First-principles data

MgZn₅Ga₂ (space group Immm) was studied in r2SCAN, where its worst-axis ρ0λ equals 13.0 ×10⁻¹⁶ Ω m².